First-principles data

- amorphous InGaZnO4 (cooled at 270 K/ps), Zn atom (bonded to 4 O at 1.91 to 2.03 Å), defect-free, quenched sample 7: r2SCAN meta-GGA (remark: such values missed their lab check; a learned potential made the glass) quadrupole coupling C_Q of ⁶⁷Zn 18.2 MHz, field-gradient asymmetry η 0.63